Computed values

| Formula | Method | Remark | Result |
|---|---|---|---|
| monolayer MoSe2 on PdTe2 | r²SCAN+rVV10 | - | unrelaxed work of adhesion 0.294 J/m2; interfacial spacing 3.46 Å; contact work function 4.80 eV; change in vacuum level upon adsorption of the 2D material -0.0638 eV |
| Fm-3m YH2(110) on F-43m GaSb(110) | r²SCAN+rVV10 with HSE06 band edges | this method failed a lab check: a barrier's change between two metals on one substrate | n-type SBH 0.519 eV; p-type SBH 0.0950 eV |